DFT results

Neutral interstitial N (N_i) in rhombohedral IrCo2Al4 [R-3m, No. 166] (28-atom cell, chemical potentials of the pure elements) was studied in DFT-HSE06 (remark: doubtful: it includes the strain energy of another functional's geometry), where its formation energy equals 0.6 eV. Within TASK, orthorhombic KTlSe3 [Cmc21, No. 36] is found to have a hole conductivity effective mass (directional harmonic mean) of 1.084 m0. Substitutional As on the Al site (AsAl) in MoSi2-type Au2Al (substitution level 1/9) was studied in r2SCAN+rVV10, where its energy of substitution equals 1.9 eV. Within DFT-r2SCAN, the (111) face of cubic Sc6In2N [Fm-3m, No. 225] (film thickness 10.3 Å) is found to have a specific surface energy of 1.3 J m⁻². Within DFT-PBEsol, monoclinic HfZrTiNi4As4 [Pm, No. 6] is found to have an atomic volume of 15 Å³ per atom. Within DFT-HSE06, the (100) face of tetragonal Pd7InSb2 [I4/mmm, No. 139] (film thickness 8.0 Å) is found to have a work function Φ of 4.4 eV. The (100) face of orthorhombic NbPt2 [Immm, No. 71] (film thickness 4.2 Å) was studied in DFT-HSE06 (remark: doubtful: it includes the strain energy of another functional's geometry), where its specific surface energy equals 2.5 J m⁻². The (001) face of tetragonal Ni8Sb [I4/mmm, No. 139] (film thickness 3.6 Å) was studied in MVS, where its net spin moment equals 0.5 μ_B/atom. Substitutional Ti on the Cr site (TiCr) in hexagonal Cr2N (substitution level 1/18) was studied in DFT-r2SCAN, where its density of states N(E) averaged over approximately E_F ± 0.4 eV equals 0.998 states/eV per atom. Sr2LuNbO6 double perovskite was studied in DFT-PBEsol, where its atomic volume equals 14 Å³ per atom. Within PET-OMat-S (machine-learned potential), CuSn4 [P4/nbm] is found to have an E_form of 0.0 eV per atom. Within DFT-r2SCAN, substitutional As on the Pb site (AsPb) in trigonal Ag5Pb2O6 [P-31m, No. 162] (x_As = 16.7%) is found to have a density of states N(E) averaged over approximately E_F ± 0.4 eV of 0.122 states/eV per atom. Measurements on undoped ZnSnO3 (R3c) find a band gap of 3.4 eV. Substitutional C on the O site (CO) in LiNbO3-type ZnSnO3 (substitution level 1/24) was studied in DD-RSH-CAM, where its calculated largest spacing between adjacent energy levels near the Fermi level equals 3.365 eV, its calculated E_LUMO − E_HOMO equals 3.365 eV, its net spin magnetic moment per cell equals 2 Bohr magnetons and its maximum local spin moment equals 0.807 Bohr magnetons. Within DFT-r2SCAN, monoclinic Zr5NbC5 [C2/m, No. 12] is found to have a lattice parameter a of 10.40 Å, a lattice parameter b of 4.664 Å, a unit cell dimension c of 6.608 Å, a theoretical density of 6.648 g/cc, a mean nearest-neighbor separation of 2.275 Å and a conventional unit-cell parameter β of 108.4 °. A neutral Sn-on-Al antisite defect (SnAl) (site 2 of 2) in tetragonal Hf12Al3Sn [P4/mmm, No. 123] (32-atom cell, chemical potentials of the pure elements) was studied in DFT-r2SCAN, where its formation energy equals 0.0 eV. Within DFT-HSE06, the (110) face of tetragonal Mg4YPt5 [P4/mmm, No. 123] (film thickness 9.4 Å) (remark: doubtful: it includes the strain energy of another functional's geometry) is found to have a specific surface energy of 1.1 J m⁻².